Computed values

With HSE06 hybrid DFT, we obtain for Ca2CdSeO6 (R-3) a calculated E$_{g}$^dir of 3.468 eV.
Calculations on BaPbC$_{4}$N$_{4}$S$_{4}$ (No. 5) with DD-r2SCANH yield a calculated E$_{g}$^dir of 5.021 eV.
Calculations on Cs2CdS2 (Ibam) with r2SCAN+D3(BJ)-ATM yield a calculated E$_{g}$^dir of 2.863 eV.
Calculations on Mg$_{3}$Zn$_{5}$S$_{8}$ (No. 156) with DFT-LDA yield a calculated E$_{g}$^dir of 2.078 eV.
Calculations on GeSi5N8 (F-43m) (at 6 GPa) with GW (G0W0@r2SCAN) yield a calculated E$_{g}$^dir of 5.256 eV.
Calculations on KLi2As (R-3m) (on the lattice of KLi2P) with HSE06 hybrid DFT yield a calculated E$_{g}$^dir of 1.034 eV.
With optB86b-vdW, we obtain for Ga$_{2}$AlPTe$_{3}$ (No. 8) (remark: doubtful: the gap is so narrow that the bands may be crossed or inverted) a calculated E$_{g}$^dir of 0.045 eV.
Calculations on CsHS (No. 160) with HSE06 hybrid DFT yield a calculated E$_{g}$^dir of 4.234 eV.
Calculations on anti-Ruddlesden–Popper Ca$_{4}$As$_{2}$O with WC yield a calculated E$_{g}$^dir of 1.385 eV.
With HSE06 hybrid DFT, we obtain for Ca$_{2}$ScIO$_{6}$ (No. 146) a calculated E$_{g}$^dir of 4.059 eV.
With HSE06 hybrid DFT, we obtain for Ag$_{3}$Cd$_{2}$BiO$_{6}$ (No. 12) (-3% biaxial strain parallel to (010), zero out-of-plane strain) a calculated E$_{g}$^dir of 1.029 eV, an E$_{strain}$ of 26.86 meV per atom and an average in-plane normal stress (+ tensile, − compressive) of -9.773 GPa.
With HSE06 hybrid DFT, we obtain for CaAlSiN$_{3}$ (No. 4) a calculated E$_{g}$^dir of 4.782 eV. In experiments on CaAlSiN3 (orthorhombic, Cmc21), the band gap is 4.91 eV.
Calculations on B$_{7}$P$_{2}$Bi$_{3}$Sb$_{2}$ (No. 160) (at 2.5 gigapascals) with HSE06 hybrid DFT yield a calculated E$_{g}$^dir of 0.877 eV.
With HSE06 hybrid DFT, we obtain for AgCuCdSnSeS3 (P1) a calculated E$_{g}$^dir of 1.118 eV.
With HSE06 hybrid DFT, we obtain for ZnSnPAs (No. 24) a calculated E$_{g}$^dir of 1.151 eV.
Calculations on HfSe2I2 (C2/m) with HSE06+D3 yield a calculated E$_{g}$^dir of 2.179 eV.
Calculations on chalcopyrite ZnSiN$_{2}$ ((001) in-plane biaxial strain of +1.2%) with HSE06 hybrid DFT yield a calculated E$_{g}$^dir of 4.702 eV.
With rSCAN, we obtain for β-RbSiH$_{3}$ a calculated E$_{g}$^dir of 2.550 eV.
With DFT-LDA, we obtain for BaSr$_{2}$CaSe$_{4}$ (No. 65) a calculated E$_{g}$^dir of 1.724 eV.
With DD-r2SCANH, we obtain for InAl$_{3}$Se$_{4}$ (No. 186) (at 4.5 gigapascals) a calculated E$_{g}$^dir of 3.028 eV.
Calculations on Na$_{2}$HfBr$_{6}$ (No. 12) with GGA-PBEsol yield a calculated E$_{g}$^dir of 3.032 eV.
With RS-DDH, we obtain for MgAcSiBr (No. 166) a calculated E$_{g}$^dir of 1.724 eV.
Calculations on BaAgSeF (No. 129) with HSE06 hybrid DFT yield a calculated E$_{g}$^dir of 2.240 eV.
With r2SCAN meta-GGA, we obtain for NaCuC2 (P4/mmm) (-1% uniaxial strain along [100]) a calculated E$_{g}$^dir of 1.097 eV.